Simulation summary

hydrolytic Si–N scission mediated by aqueous NH3 in a Si(NH2)2F-N(SiH3)2 cluster representing silicon nitride, 3 additional explicit H₂O, etchant at 1 mol L⁻¹, associative reaction path / PBE0-D3(BJ)/SMD//B3LYP-D4 (remark: this method missed its lab check) / Gibbs energy of the fifth transition state relative to the separated reactants (Si-O forms, 25 °C): 44.9 kJ/mol / relative Gibbs energy of intermediate 5 (adduct, 25 °C, separated reactants = 0): -31.1 kJ/mol / relative free energy ΔG of the adduct intermediate Int6 at 25 °C with the separated reactants taken as zero: 33.9 kJ/mol / Gibbs free energy of TS7 relative to the free reactants at 25 °C (H transfer): 40.4 kJ/mol / free energy of the seventh intermediate, an adduct, with respect to the isolated reactants at 25 °C: 33.2 kJ/mol / Gibbs energy of the eighth transition state relative to the separated reactants (Si-N breaks, 25 °C): 37.3 kJ/mol